crystal & space group & case & functional & result \\
\hline
Pt$_2$Zn$_4$InSi & P-6m2 & - & PET-OMAD-S (machine-learned potential) & bulk elastic modulus 127 GPa \\
AlBNSb & P3m1 & under 2 GPa pressure & rev-vdW-DF2 & volume per atom 14.7 Å3/atom \\